Simulation summary

compound, space group, functional, density of states N(E) averaged over approximately E_F ± 0.4 eV [states/eV per atom]
Mg3TiRh4, P4/mmm, DFT (r2SCAN), 0.387